Calculated properties

amorphous HfO$_{2}$ surface with F at an areal density of 6.7 atoms/nm², surface Hf atom (bonded to 6 O, and to O of the adsorbate; 3.8 Å below the adsorbate-free surface's top heavy atom) beside reacted MoO2Cl2 (split into ClMoO2 (on Hf and O) and Cl (on Hf)), adsorbate coverage of 0.84 per nm² / r²SCAN on r²SCAN+rVV10 geometries (remark: one small patch, and a learned potential made the glass; the surface is metastable, as it has a lower form; other products may be lower) / ground-state Bader charge of Hf: 2.63 e / Bader atomic charge q(Hf) in the core-hole final state, hole charge counted: 2.78 e